Computed values

compound	space group	case	method	remark	result
Ir7Ti	Fm-3m, no. 225	-	WC	-	calculated band gap 0.0 eV
AgRh2Ge	P4/mmm, no. 123	P4/mmm order with 67% unlike pairs	PBEsol	-	volume 14 Å³ per atom
ZnBaC2O6	R-3m, no. 166	-	r²SCAN	-	energy of formation -2.0 eV per atom
Sc2S	P63mc	-	MS0	-	calculated band gap 0.0 eV
Ga5FeOs4	P4/mmm, no. 123	+1.6% biaxial strain in the (110) plane	r²SCAN	-	density of states within about 0.2 eV of the Fermi level 0.675 states/eV per atom; spin polarisation near the Fermi level -14.51 %; largest spin moment on one atom 2.291 μB
Cu7Ag2	Immm, no. 71	-	optPBE-vdW	-	density of states within about 0.2 eV of the Fermi level 0.266 states/eV per atom
NiCo	R-3m, no. 166	-	PBEsol	-	energy of formation 0.0 eV per atom
Sc2H2FBr3	P3m1	-	r2SCAN+D3(BJ)	doubtful: two programs disagree under rev-vdW-DF2	hole mass (harmonic mean over directions) 1.484 m_e